DFT results

Crystal  Symmetry  System  Functional  Remark  ΔH relative to R-3m [meV atom⁻¹]
TiSe2  P63mc  at 4 GPa  r²SCAN+rVV10  doubtful: it includes the strain energy of another functional's geometry  -61.53